crystal	symmetry	case	functional	remark	result
trigonal Al2BAs3	#156	(11-20) slab, 5.8 Å thin film	GGA-PBE	-	mean distance to the nearest neighbour 2.226 Å; distance between the film's outermost nuclei 4.647 Å; shortest distance between two atoms 1.799 Å
wurtzite LiCl	-	(11-20) slab, 5.9 Å thin film	GGA-PBE	-	mean distance to the nearest neighbour 2.318 Å; distance between the film's outermost nuclei 3.994 Å; shortest distance between two atoms 2.293 Å
Fe3Ge	P63/mmc	(0001) surface, 4.0 Å film	LDA	-	mean distance to the nearest neighbour 2.386 Å; distance between the film's outermost nuclei 2.523 Å; shortest distance between two atoms 2.349 Å
orthorhombic TaW	#65	(010) slab, 13.9 Å thin film	GGA-PBE	-	mean distance to the nearest neighbour 2.762 Å; distance between the film's outermost nuclei 11.57 Å; shortest distance between two atoms 2.699 Å
hexagonal TaCrC2	#187	(11-20) slab, 3.6 Å thin film	GGA-PBE	doubtful	mean distance to the nearest neighbour 1.965 Å; distance between the film's outermost nuclei 2.118 Å; shortest distance between two atoms 1.914 Å
rhombohedral InGaNAs	#160	(11-20) slab, 5.6 Å thin film	GGA-PBE	-	mean distance to the nearest neighbour 2.175 Å; distance between the film's outermost nuclei 4.815 Å; shortest distance between two atoms 1.923 Å
orthorhombic NbW2	#69	(010) slab, 9.1 Å thin film	GGA-PBE	-	mean distance to the nearest neighbour 2.730 Å; distance between the film's outermost nuclei 6.886 Å; shortest distance between two atoms 2.697 Å
rhombohedral PbCdTe2	#160	2D form, 3-layer	PBE+D3(BJ)	-	mean distance to the nearest neighbour 2.887 Å; height between the outermost atoms 22.11 Å; mean spacing of the layers 8.370 Å